Relaxed structures from a DFT study of the reaction O-H* + O-Ga(OH)2* → (O)2Ga(OH)* + H2O (condensation; following O-H* + GaMe3 → O-GaMe2* + CH4 and then O-GaMe2* + H2O → O-GaMe(OH)* + CH4 and then O-GaMe(OH)* + H2O → O-Ga(OH)2* + CH4; the grafted Ga is bonded to one O and one OH of the surface) on amorphous SiO2 with 4.1 OH per nm²

They can include metastable forms, forms that only their symmetry keeps from distorting, and reference structures, such as a clean host or a free molecule. Many lattices were held, and may come from another functional. Learned potentials proposed many of the starting structures, and made any amorphous part.

A slab (1 Ga, 13 H, 62 O and 29 Si atoms), relaxed in r2SCAN+rVV10 with the first 34 atoms held:
105
Lattice="12.0481 0 0 -0.1842 12.0409 0 0 0 25" pbc="T T F"
H 6.495 8.504 6
H 1.397 2.37 6.221
H 5.891 4.253 6.189
H 11.44 11.547 6.236
O 0.269 11.59 6.618
O 0.771 2.226 6.933
O 8.161 3.645 7.092
H 10.634 4.226 7.212
Si 6.606 3.958 7.436
Si 6.571 8.685 7.449
Si 0.771 0.764 7.654
O 7.192 10.182 7.744
H 2.94 4.14 7.884
Si 9.444 3.98 8.027
O 5.941 2.668 8.148
O 7.549 7.546 8.092
O 5.076 8.57 8.086
O 2.237 0.405 8.21
O 6.488 5.182 8.481
O 9.145 0.083 8.704
O 11.695 0.874 8.784
O 9.067 5.368 8.81
O 3.884 10.753 8.875
O 9.703 2.679 8.951
Si 7.654 6.183 8.968
Si 7.948 10.878 9
Si 3.326 0.06 9.346
Si 10.2 1.178 9.301
Si 4.285 9.267 9.312
O 8.806 9.659 9.647
O 2.968 8.441 9.835
O 6.863 11.426 10.101
O 5.329 9.28 10.562
O 2.308 11.819 10.685
Si 3.033 4.287 9.324
O 3.063 5.885 9.436
O 4.474 1.157 9.661
Si 5.369 2.506 9.656
O 4.39 3.732 10.003
O 1.816 3.58 10.138
O 7.33 6.406 10.538
Si 2.879 7.009 10.547
O 6.586 2.618 10.72
O 10.363 1.101 10.91
O 1.419 6.754 11.21
Si 9.179 9.48 11.214
O 10.662 10.035 11.475
O 11.773 3.256 11.588
O 4.138 7.027 11.578
Si 1.344 3.294 11.663
O 9.036 7.952 11.665
Si 7.095 11.501 11.722
O 9.077 3.185 11.774
Si 10.479 2.361 11.932
Si 7.623 2.463 11.948
Si 4.995 8.383 11.919
Si 7.715 7.058 11.964
Si 1.998 0.267 12.139
O 7.96 0.883 12.05
O 8.137 10.34 12.097
O 1.991 1.904 12.226
O 0.297 11.832 12.368
O 6.431 7.927 12.503
O 1.771 4.563 12.614
Si 1.189 6.092 12.67
Si 11.356 10.643 12.792
O 5.852 11.379 12.758
O 4.036 9.228 12.909
O 8.115 5.997 13.119
O 11.712 6.038 13.228
O 2.714 11.557 13.256
O 7.025 2.918 13.375
O 0.127 9.407 13.438
O 10.726 1.85 13.455
O 1.881 7.199 13.656
O 10.239 11.293 13.801
Si 3.356 10.244 13.975
Si 1.067 8.443 14.342
Si 10.098 0.724 14.433
Si 5.888 11.473 14.418
Si 8.489 6.48 14.637
O 8.632 8.078 14.636
O 8.611 1.223 14.77
Si 7.224 2.098 14.777
O 6.049 0.986 14.87
Si 11.482 6.182 14.854
O 2.243 9.437 14.869
O 4.521 10.775 14.953
O 7.175 10.761 15.029
O 9.929 5.88 15.116
O -0.021 7.682 15.323
H 0.244 4.202 15.501
O 0.365 5.139 15.674
O 7.355 5.895 15.654
Ga 7.86 9.279 15.722
O 10.84 0.554 15.896
H 7.187 4.067 15.897
O 7.216 3.1 16.024
H 10.307 9.308 16.093
H 7.04 6.553 16.306
H 9.95 10.819 16.308
O 9.632 9.902 16.465
H 10.59 1.2 16.565
O 6.995 8.342 17.001
H 6.228 8.786 17.373

A slab (1 Ga, 11 H, 61 O and 29 Si atoms), relaxed in r2SCAN+rVV10 with the first 34 atoms held:
102
Lattice="12.0481 0 0 -0.1842 12.0409 0 0 0 25" pbc="T T F"
H 6.495 8.504 6
H 1.397 2.37 6.221
H 5.891 4.253 6.189
H 11.44 11.547 6.236
O 0.269 11.59 6.618
O 0.771 2.226 6.933
O 8.161 3.645 7.092
H 10.634 4.226 7.212
Si 6.606 3.958 7.436
Si 6.571 8.685 7.449
Si 0.771 0.764 7.654
O 7.192 10.182 7.744
H 2.94 4.14 7.884
Si 9.444 3.98 8.027
O 5.941 2.668 8.148
O 7.549 7.546 8.092
O 5.076 8.57 8.086
O 2.237 0.405 8.21
O 6.488 5.182 8.481
O 9.145 0.083 8.704
O 11.695 0.874 8.784
O 9.067 5.368 8.81
O 3.884 10.753 8.875
O 9.703 2.679 8.951
Si 7.654 6.183 8.968
Si 7.948 10.878 9
Si 3.326 0.06 9.346
Si 10.2 1.178 9.301
Si 4.285 9.267 9.312
O 8.806 9.659 9.647
O 2.968 8.441 9.835
O 6.863 11.426 10.101
O 5.329 9.28 10.562
O 2.308 11.819 10.685
Si 3.038 4.282 9.321
O 3.093 5.882 9.436
O 4.48 1.153 9.655
Si 5.375 2.501 9.667
O 4.393 3.728 10.002
O 1.813 3.573 10.113
O 7.286 6.451 10.532
Si 2.883 7.004 10.543
O 6.557 2.608 10.777
O 10.357 1.1 10.901
O 1.424 6.744 11.193
Si 9.143 9.493 11.231
O 11.757 3.271 11.545
O 10.603 10.053 11.539
Si 1.326 3.291 11.638
O 4.154 7.036 11.578
O 9.061 3.194 11.733
O 9.014 7.959 11.694
Si 7.061 11.521 11.718
Si 10.465 2.373 11.908
Si 4.97 8.403 11.92
O 7.984 0.866 12.042
Si 7.634 2.445 11.981
Si 7.714 7.044 11.964
Si 1.949 0.267 12.118
O 8.049 10.307 12.104
O 1.959 1.898 12.201
O 0.256 11.819 12.318
O 1.786 4.551 12.579
O 6.435 7.981 12.573
Si 1.193 6.071 12.654
O 5.763 11.473 12.695
Si 11.358 10.631 12.842
O 4.045 9.254 12.925
O 8.061 5.946 13.084
O 11.718 6.002 13.206
O 2.63 11.538 13.246
O 10.693 1.875 13.418
O 0.161 9.373 13.402
O 7.132 2.843 13.463
O 1.899 7.175 13.628
O 10.334 11.3 13.913
Si 3.282 10.25 13.971
Si 1.053 8.394 14.336
Si 5.803 11.481 14.364
Si 10.226 0.762 14.496
Si 8.455 6.319 14.646
Ga 6.857 8.754 14.726
O 8.672 1.026 14.82
Si 11.484 6.113 14.838
O 8.429 7.922 14.751
O 6.996 10.515 14.829
O 6.117 0.931 14.934
Si 7.351 1.985 14.852
O 2.234 9.386 14.877
O 4.42 10.845 14.935
O 9.922 5.808 15.069
O 0.001 7.595 15.298
O 5.577 7.7 15.416
O 0.327 5.035 15.648
O 7.387 5.592 15.64
H 0.036 4.119 15.673
H 6.546 6.08 15.735
O 11.154 1.035 15.799
H 4.803 8.146 15.774
H 7.346 3.919 15.994
O 7.388 2.948 16.12
H 10.844 0.721 16.651

A slab (1 Ga, 11 H, 61 O and 29 Si atoms), relaxed in r2SCAN+rVV10 with the first 34 atoms held:
102
Lattice="12.0481 0 0 -0.1842 12.0409 0 0 0 25" pbc="T T F"
H 6.495 8.504 6
H 1.397 2.37 6.221
H 5.891 4.253 6.189
H 11.44 11.547 6.236
O 0.269 11.59 6.618
O 0.771 2.226 6.933
O 8.161 3.645 7.092
H 10.634 4.226 7.212
Si 6.606 3.958 7.436
Si 6.571 8.685 7.449
Si 0.771 0.764 7.654
O 7.192 10.182 7.744
H 2.94 4.14 7.884
Si 9.444 3.98 8.027
O 5.941 2.668 8.148
O 7.549 7.546 8.092
O 5.076 8.57 8.086
O 2.237 0.405 8.21
O 6.488 5.182 8.481
O 9.145 0.083 8.704
O 11.695 0.874 8.784
O 9.067 5.368 8.81
O 3.884 10.753 8.875
O 9.703 2.679 8.951
Si 7.654 6.183 8.968
Si 7.948 10.878 9
Si 3.326 0.06 9.346
Si 10.2 1.178 9.301
Si 4.285 9.267 9.312
O 8.806 9.659 9.647
O 2.968 8.441 9.835
O 6.863 11.426 10.101
O 5.329 9.28 10.562
O 2.308 11.819 10.685
Si 3.037 4.286 9.326
O 3.045 5.883 9.454
O 4.473 1.16 9.661
Si 5.373 2.506 9.663
O 4.403 3.743 9.999
O 1.832 3.556 10.131
O 7.333 6.377 10.548
Si 2.869 7.014 10.562
O 6.573 2.604 10.757
O 10.38 1.095 10.902
O 1.415 6.766 11.242
Si 9.194 9.475 11.203
O 10.672 10.021 11.509
O 11.77 3.288 11.551
O 4.141 7.032 11.58
O 9.049 7.94 11.599
Si 1.342 3.296 11.656
Si 7.105 11.498 11.718
O 9.083 3.184 11.751
Si 10.492 2.373 11.9
Si 4.999 8.387 11.919
O 8.001 0.865 12.036
Si 7.644 2.44 11.96
Si 7.729 7.069 11.954
Si 1.996 0.257 12.149
O 8.151 10.329 12.1
O 1.954 1.89 12.221
O 0.303 11.79 12.44
O 6.441 7.933 12.49
O 1.79 4.56 12.601
Si 1.214 6.089 12.707
O 5.865 11.396 12.75
Si 11.378 10.585 12.838
O 4.056 9.235 12.915
O 8.162 6.112 13.181
O 2.743 11.565 13.248
O 11.763 6.024 13.328
O 10.773 1.834 13.396
O 7.119 2.857 13.428
O 0.116 9.345 13.493
O 1.942 7.197 13.667
O 10.189 11.228 13.856
Si 3.39 10.262 13.981
Si 1.123 8.422 14.39
Si 5.952 11.426 14.418
Si 10.26 0.776 14.485
O 8.929 8.283 14.462
Si 8.621 6.72 14.64
O 8.73 1.128 14.818
Si 7.353 2.025 14.823
O 6.179 0.92 14.931
O 2.275 9.459 14.87
O 7.184 10.577 14.94
O 4.557 10.79 14.949
Si 11.539 6.177 14.96
Ga 8.838 9.959 15.07
O 9.961 5.999 15.206
O 0.116 7.641 15.414
H 6.59 6.58 15.574
O 7.491 6.287 15.737
O 11.222 0.83 15.77
H 0.006 4.173 15.849
O 0.33 5.076 15.79
H 7.377 4.003 15.914
O 7.347 3.049 16.057
H 11.03 0.102 16.387
O 9.797 10.41 16.528
H 10.341 9.669 16.817

A slab (1 Ga, 11 H, 61 O and 29 Si atoms), relaxed in r2SCAN+rVV10 with the first 34 atoms held:
102
Lattice="12.0481 0 0 -0.1842 12.0409 0 0 0 25" pbc="T T F"
H 6.495 8.504 6
H 1.397 2.37 6.221
H 5.891 4.253 6.189
H 11.44 11.547 6.236
O 0.269 11.59 6.618
O 0.771 2.226 6.933
O 8.161 3.645 7.092
H 10.634 4.226 7.212
Si 6.606 3.958 7.436
Si 6.571 8.685 7.449
Si 0.771 0.764 7.654
O 7.192 10.182 7.744
H 2.94 4.14 7.884
Si 9.444 3.98 8.027
O 5.941 2.668 8.148
O 7.549 7.546 8.092
O 5.076 8.57 8.086
O 2.237 0.405 8.21
O 6.488 5.182 8.481
O 9.145 0.083 8.704
O 11.695 0.874 8.784
O 9.067 5.368 8.81
O 3.884 10.753 8.875
O 9.703 2.679 8.951
Si 7.654 6.183 8.968
Si 7.948 10.878 9
Si 3.326 0.06 9.346
Si 10.2 1.178 9.301
Si 4.285 9.267 9.312
O 8.806 9.659 9.647
O 2.968 8.441 9.835
O 6.863 11.426 10.101
O 5.329 9.28 10.562
O 2.308 11.819 10.685
Si 3.036 4.285 9.327
O 3.038 5.882 9.457
O 4.473 1.161 9.661
Si 5.374 2.507 9.665
O 4.404 3.744 9.998
O 1.833 3.549 10.131
O 7.327 6.363 10.552
Si 2.866 7.014 10.565
O 6.566 2.601 10.772
O 10.376 1.091 10.901
Si 9.198 9.471 11.2
O 1.415 6.765 11.251
O 11.767 3.284 11.547
O 10.677 10.009 11.512
O 4.143 7.032 11.578
O 9.047 7.931 11.565
Si 1.34 3.291 11.655
Si 7.106 11.492 11.717
O 9.08 3.179 11.754
Si 10.49 2.369 11.897
Si 7.728 7.071 11.949
Si 4.998 8.387 11.918
O 8 0.857 12.041
Si 7.644 2.432 11.969
Si 1.995 0.253 12.148
O 8.161 10.33 12.102
O 1.948 1.885 12.223
O 0.303 11.78 12.437
O 6.443 7.939 12.486
O 1.789 4.552 12.6
Si 1.217 6.083 12.716
O 5.864 11.386 12.746
Si 11.402 10.557 12.836
O 4.057 9.234 12.915
O 8.174 6.159 13.206
O 2.738 11.56 13.248
O 11.768 6.02 13.342
O 10.774 1.821 13.388
O 7.14 2.831 13.453
O 0.152 9.32 13.473
O 1.963 7.18 13.673
O 10.229 11.204 13.881
Si 3.384 10.257 13.982
Si 1.141 8.404 14.398
O 9.096 8.363 14.367
Si 5.952 11.388 14.413
Si 10.305 0.765 14.496
Si 8.668 6.834 14.628
O 8.766 1.082 14.833
Si 7.391 1.98 14.833
O 6.22 0.875 14.946
O 2.284 9.449 14.879
O 7.147 10.477 14.92
Si 11.537 6.182 14.975
Ga 8.869 10.015 15.007
O 4.545 10.793 14.951
O 9.953 6.042 15.219
O 0.145 7.627 15.424
H 6.629 6.919 15.539
O 11.315 0.866 15.74
O 7.507 6.585 15.744
H -0.036 4.158 15.838
O 0.3 5.057 15.804
H 7.352 3.938 15.94
O 7.406 2.988 16.084
H 11.141 0.151 16.377
O 9.722 10.6 16.491
H 9.116 10.667 17.238
